DFT results

When Y2Sc4Sn3O2 (yttrium scandium tin oxide) [I4/mmm] is calculated with optB88-vdW (remark: doubtful: it includes the strain energy of another functional's geometry), the ΔH_f is -1.71 eV atom⁻¹.
We ran HSE on Au4K4S7Se [Imm2] and found that its ΔH_f is -0.60 eV atom⁻¹.